[HSE12+SOC] ZnAu2Sr2Si5 (Amm2, #38) (remark: doubtful): alloy formation enthalpy from the I4mm parent compounds SrAuZn3 and SrAuSi3 = 36.88 meV atom⁻¹